RPBE//r2SCAN+rVV10 run on initially clean InP(110) after adsorption of 2.7 Br atoms per nm², removal of one surface atom as InBr3(g), 1.47 nm² surface cell (remark: not checked against measurements; a rebuilt layer, which a real surface needn't reach; an upper bound) finished: energy required for removal at the least strongly held site found, any ligands being taken from the surface = 3.08 eV
HSE06 ΔSCF on r2SCAN geometries run on amorphous indium-gallium oxide (1:1 In:Ga), In atom (neighbours O at 2.08, 2.13, 2.18, 2.26 and 2.30 Å; H at 1.84 Å; nearest metal Ga at 3.09 Å; 1.84 Å from the defect) at an O vacancy holding one H (charge -1; as H on metal; the missing O was bonded to 1 In and 2 Ga; nearest metals Ga at 1.6 Å, Ga at 1.6 Å, In at 2.3 Å, In at 3.4 Å and Ga at 3.6 Å) (remark: not checked against measurements; a learned potential made the glass; metals trap two of the electrons, and in HSE06 such forms are almost never as stable as charge +1; without the cell's charged background, about 0.2 eV higher per unit of positive charge) finished: In 3d core-level shift (CLS) from the mean In binding energy in the pristine film = -0.28 eV